Computed values

crystal & case & method & remark & result \\
\hline
aqueous cleavage of the Si-N bond of Si(OPO(OH)2)(OH)2-NHSiH3 (a cluster model of nitride in phosphoric acid) by H3PO4 with H3O⁺ & 3 more waters included explicitly, 1 mol dm⁻³ etchant with its components already associated, proceeds associatively & LC-ωPBE-D3(BJ)/SMD//B3LYP-D4 & this method missed its lab check; ωB97M-V's Si-N barriers are far below those from measured etch rates & effective activation Gibbs energy at 25 °C (maximum rise above the lowest preceding minimum, reactants included) 31.2 kJ/mol; log10 of the pseudo-first-order Eyring rate constant per bond in s⁻¹ at 25 °C and 1 mol/L preassociated etchant 7.3 \\
Zr-O bond breaking by H$_3$PO$_4$(aq) in ZrO$_2$ modeled as a ZrF$_3$-OZr(OH)$_3$ cluster & pathway with the entering group first bound to the metal, at 1 M etchant with 3 more explicit waters & ωB97M-V/SMD//B3LYP-D4 & this method missed its lab check; the metal has fewer neighbors than in many solids, so may react far more easily than its film; the metal may hold too few waters; ωB97M-V's barriers on metals are below measured ones; forms with a further bridge, which can be much lower, were left out & effective activation Gibbs energy at 25 °C (maximum rise above the lowest preceding minimum, reactants included) 43.6 kJ/mol; log10 of the pseudo-first-order Eyring rate constant per bond in s⁻¹ at 25 °C and 1 mol/L etchant 5.2 \\
aqueous cleavage of the Si-O bond of Si(OH)2-O in the ring Si(OH)2O(SiH2O)4 (a cluster model of SiO2) by HF with HCl & 3 additional explicit water molecules, 1 M preassociated etchant, alternative associative pathway, not the lowest path found & PBE0-D3(BJ)/SMD//B3LYP-D4 & this method missed its lab check & effective activation Gibbs energy at 25 °C (maximum rise above the lowest preceding minimum, reactants included) 64.9 kJ/mol \\
H$_2$PO$_4$⁻ attack in water that opens the Si(OH)$_2$O(SiH$_2$O) ring (a cluster mimicking strained SiO$_2$) at the Si–O bond of Si(OH)$_2$-O & extra explicit waters: 3, etchant: 1 M, mechanism: associative & PBE0-D3(BJ)/SMD//B3LYP-D4 & this method missed its lab check & effective activation Gibbs energy at 25 °C (maximum rise above the lowest preceding minimum, reactants included) 10.0 kJ/mol; log10 of the pseudo-first-order Eyring rate constant per bond in s⁻¹ at 25 °C and 1 mol/L etchant 11.0 \\